First-principles data

1. orthorhombic PtRhMo₂ (Pmm2, #25): PBEsol with spin–orbit coupling λ 0.32, Σλ_ν/λ for the three lowest phonon branches (ν = 1–3) 21 %, superconducting transition temperature 0.00 K, superconducting critical temperature Tc (anisotropic calculation) 0.00 K, electronic specific heat coefficient γ including electron-phonon enhancement 6.7 mJ/(K² mol of formula units), DOS at EF summed over both spin channels 0.54 per eV per atom
2. monoclinic YSrBS₄ (P2₁/m, #11): DFT-r2SCAN (remark: has imaginary modes; without LO-TO splitting) top zone-centre optical mode 648 1/cm